Calculated properties

* GaIn3Pb2O8 (R-3m, #166): DFT (PBEsol) mean atomic volume 14.4 Å^3/atom
* Sc5GeSe2S3 (C2/m): r2SCAN+SOC mean atomic volume 20.7 Å^3/atom
* In4AsSb3 (C2/m, #12): PET-OMat-S (machine-learned potential) mean atomic volume 27.5 Å^3/atom
* Sr4LiAg3Te4F4 (I-42m): HSE06 hybrid DFT mean atomic volume 22.7 Å^3/atom
* Pt5Fe4 (I4/mmm, #139): MACE-MPA-0 (machine-learned potential) mean atomic volume 14.4 Å^3/atom
* HgVO3 (P-1): r2SCAN+D3(BJ) mean atomic volume 14.2 Å^3/atom
* Al2AuAgO4 (P-6m2, #187): SevenNet-l3i5 (machine-learned potential) mean atomic volume 11.5 Å^3/atom
* ThKRb3Se4 (P1, #1): HSE06 hybrid DFT mean atomic volume 39.9 Å^3/atom
* Pd2Au3CuSn6 (P-3m1): r2SCAN meta-GGA mean atomic volume 21.1 Å^3/atom
* Ga2AlSb3 (P63mc): r2SCAN meta-GGA mean atomic volume 29.0 Å^3/atom
* Zn2Ca3Ge4 (C2/m, #12): r2SCAN+D3(BJ) mean atomic volume 20.7 Å^3/atom
* ScY4Se4 (I4/m, #87): r2SCAN meta-GGA mean atomic volume 24.8 Å^3/atom
* Al2Ga2InP3Sb2 (C2, #5): HSE06 hybrid DFT mean atomic volume 24.6 Å^3/atom
* AgYCd2 (Imm2, #44): OFR2 mean atomic volume 21.0 Å^3/atom
* InAl3As3Sb (R3m): PET-OMAD-S (machine-learned potential) mean atomic volume 25.7 Å^3/atom
* Cs2CaSe2 (Ibam): DFT (PBEsol) mean atomic volume 40.4 Å^3/atom
* Pt5GeP (P4/mmm): PET-OMat-S (machine-learned potential) mean atomic volume 15.7 Å^3/atom
* Ti2ZrHf3N4 (Cm, #8): DFT (PBEsol) mean atomic volume 12.9 Å^3/atom
* CuAl6 (Fmmm): r2SCAN meta-GGA mean atomic volume 15.1 Å^3/atom
* Al2SrTe4 (P4/nbm, #125): DFT (PBEsol) mean atomic volume 31.8 Å^3/atom
* GaZn2Au2Sc (P-3m1, #164): DFT (PBEsol) mean atomic volume 16.6 Å^3/atom
* VGe2O6 (C2/c, #15): DFT (PBEsol) mean atomic volume 12.5 Å^3/atom
* CuTi6TeSe (P-6, #174): DFT (PBEsol) mean atomic volume 16.2 Å^3/atom
* Ba3As2S8 (P-3m1, #164): LAK mean atomic volume 27.9 Å^3/atom